compound & symmetry & system & functional & result & measured \\
\hline
HfSn3S3Se5 & P3m1, trigonal & - & rev-vdW-DF2 & harmonic mean of the directional hole effective masses 0.569 m_e & - \\
Na2SrOsO6 & Fm-3m & - & DFT-r2SCAN & ΔEf -1.66 eV atom⁻¹ & - \\
normal spinel dimagnesium titanate & - & - & DFT-r2SCAN & ΔEf -3.22 eV atom⁻¹ & formation enthalpy -2164 kJ/mol (298 K) \\
V2Al & Cmcm, orthorhombic & ε_biax = +2% in the (010) plane & DFT-r2SCAN & longest V–neighbour distance in the first coordination sphere 3.090 Å; perpendicular strain ε⊥ along the (010) normal -2.567 % & - \\
Ta2Zr3 & Fmmm, orthorhombic & - & MACE-MPA-0 (machine-learned potential) & average volume per atom 21.1 Å^3/atom & - \\
PtPdAl2 & Fm-3m & - & RPA@r2SCAN & ΔEf -0.96 eV atom⁻¹ & - \\
V6N & P-31m & - & optB88-vdW & ΔEf -0.31 eV atom⁻¹ & - \\
CdSb2 & Pna2_1, orthorhombic & - & DFT-PBEsol & average volume per atom 35.1 Å^3/atom & - \\